Computed values

(Zn, Hf)-codoped w-GaN with Zn on 4.17% and Hf on 4.17% of cation sites, no applied stress, one SQS realization with cell contents Ga44Zn2Hf2N48; PBEsol (remark: not checked against measurements); square of the thickness-mode electromechanical coupling factor kt 1.9 %
wurtzite AlN with Be on 12.5% of the cation sites and Si on 12.5% of the cation sites, stress-free, one quasi-random Al36Be6Si6N48 cell; r2SCAN+rVV10 (remark: this method missed its lab check); square of the thickness-mode electromechanical coupling factor kt 4.5 %
(Ca, Zr)-codoped w-GaN with Ca on 8.33% and Zr on 8.33% of cation sites, no applied stress, one SQS realization with cell contents Ga40Ca4Zr4N48; LDA (remark: not checked against measurements); square of the thickness-mode electromechanical coupling factor kt 4.1 %
Y-doped wurtzite GaN with Y on 33.3% of cation sites, (0001) film, biaxial strain ε = +3%, one quasi-random cation arrangement in a Ga32Y16N48 cell; PBEsol (remark: not checked against measurements); square of the thickness-mode electromechanical coupling factor kt 15.6 %